Simulation summary

| Compound | System | Functional | Remark | Shortest bond from adsorbate S to surface Rh [Å] | Largest change in S-H bond length on adsorption [Å] | Largest change in S-C bond length on adsorption [Å] |
|---|---|---|---|---|---|---|
| ethanethiol adsorbed on clean Rh(111) | coverage 1.01 per nm², intact | r²SCAN+rVV10 | at best metastable, as a reacted form is lower in r2SCAN+rVV10 | 2.23 | 0.019 | 0.015 |